Calculated properties

LaIr₃B₂ (10-11) (space group P6/mmm, #191), a half-occupied layer of Ir termination above B | r²SCAN | electron work function 3.49 eV
SrTi(PO4)2 (space group C2/c), (100) surface, ending in half a plane of Sr over O | r²SCAN | occupied surface-state energy referenced to the valence band top 0.15 eV | tensile surface stress τ averaged over in-plane directions -1.1 N/m